First-principles data

compound & space group & functional & result \\
\hline
SnCSi$_{6}$ & R3m, rhombohedral & GGA-PBE & C$_{44}$ 53.11 GPa; ν$_{VRH}$ 0.243; H$_{V}$ (empirical estimate) 8.615 GPa; speed of sound (longitudinal, polycrystalline) 7.181 km/s; polycrystalline transverse sound velocity 4.185 km/s; θ$_{D}$ from the mean sound velocity 517.3 K \\
Co$_{2}$NCl & P$\bar{4}$m2, tetragonal & GGA-PBE & C$_{44}$ 10.40 GPa; ν$_{VRH}$ 0.377; speed of sound (longitudinal, polycrystalline) 5.116 km/s; polycrystalline transverse sound velocity 2.273 km/s; θ$_{D}$ from the mean sound velocity 325.5 K \\